First-principles data

Within r²SCAN, the (211) surface of A15 Mo3Ge in Pm-3n is found to have a surface energy per unit area of 2.55 J m-2.

Within r²SCAN, a Sn3Cd6Ba2(21-31) slab in P-62m is found to have a surface energy per unit area of 0.62 J m-2.

an In3AsSe3(20-1) slab in Cm was studied in r2SCAN+rVV10 (remark: may be polar), where its surface energy per unit area equals 0.57 J m-2.

a SrBa2SeO6(110) slab in Fm-3m was studied in r²SCAN, where its surface energy per unit area equals 0.94 J m-2.

Within r2SCAN+rVV10, a BiCaLi(210) slab in Pnma is found to have a surface energy per unit area of 0.73 J m-2.

a Ga9Ag2Mg3(123) slab in Immm was studied in r²SCAN, where its surface energy per unit area equals 0.64 J m-2.

a Sn3CoFe2(010) slab in Cmmm was studied in r²SCAN, where its surface energy per unit area equals 0.97 J m-2.

Within r²SCAN, a W13Ti3(011) slab in Amm2 is found to have a surface energy per unit area of 3.58 J m-2.

Within r²SCAN, a MnCd4Te5(110) slab in I-4 is found to have a surface energy per unit area of 0.33 J m-2.

an ordered BeTe0.75Se0.25(110) slab in I-42m was studied in r2SCAN+rVV10, where its surface energy per unit area equals 0.60 J m-2.

Within r2SCAN+rVV10, the (310) surface of Sc2GeTe4 in I-42d (remark: perhaps lowered by a distortion) is found to have a surface energy per unit area of 0.44 J m-2.

Within r²SCAN, an InZnGeAs3(201) slab in C222 is found to have a surface energy per unit area of 0.72 J m-2.

a Pd3Hf2P3(301) slab in Pnma was studied in r²SCAN, where its surface energy per unit area equals 1.38 J m-2.

Within r²SCAN, a L12 AgCu3(110) slab in Pm-3m is found to have a surface energy per unit area of 1.46 J m-2.

The (110) surface of Nb5Bi in Cmmm was studied in r²SCAN, where its surface energy per unit area equals 1.70 J m-2.

a BiY4Te7(001) slab in P-4m2 was studied in r2SCAN+rVV10, where its surface energy per unit area equals 0.49 J m-2.

a Bi3Ba2(110) slab in Immm was studied in r2SCAN+rVV10, where its surface energy per unit area equals 0.49 J m-2.

Within r²SCAN, a Ga4AuNi(001) slab in P4/mmm (no spin) is found to have a surface energy per unit area of 1.10 J m-2.

Within r2SCAN+rVV10, a GaBe2CuTe4(111) slab in I-42m (remark: may be polar) is found to have a surface energy per unit area of 0.68 J m-2.

a NdLiSb2(112) slab in P4/nmm was studied in r²SCAN, where its surface energy per unit area equals 0.75 J m-2.

a NbTiB(010) slab in Cmcm was studied in r²SCAN, where its surface energy per unit area equals 2.21 J m-2.

Within r²SCAN, a η-carbide-type Cu3Ti3O(111) slab is found to have a surface energy per unit area of 1.89 J m-2.

a Mo8W2Nb(010) slab in C2/m was studied in r²SCAN, where its surface energy per unit area equals 3.07 J m-2.

The (20-1) surface of BiIn3S6 in P21/m was studied in r2SCAN+rVV10, where its surface energy per unit area equals 0.54 J m-2.

Within r2SCAN+rVV10, an In4CdP4Se(312) slab in I-4 is found to have a surface energy per unit area of 0.76 J m-2.

Within r²SCAN, an Al2ZnHf(130) slab in Cmcm is found to have a surface energy per unit area of 1.43 J m-2.

a Zn2Cu4Dy(112) slab in I4/mmm was studied in r²SCAN, where its surface energy per unit area equals 1.45 J m-2.

an InPt4Sc3(221) slab in Pmma was studied in r²SCAN, where its surface energy per unit area equals 1.18 J m-2.

Within r²SCAN, a FeCaBaN2(001) slab in C2/m is found to have a surface energy per unit area of 0.45 J m-2.

an InO2H(001) slab in Pmn2_1 was studied in r2SCAN+rVV10 (remark: may be polar), where its surface energy per unit area equals 1.13 J m-2.

a V3BO6(001) slab in Pnma was studied in r²SCAN, where its surface energy per unit area equals 1.69 J m-2.

Experiment gives Co (Fm-3m) a mean surface energy of 1.95 J/m² (solid at melting point). Within r²SCAN, a Co(100) slab in Im-3m is found to have a surface energy per unit area of 2.68 J m-2.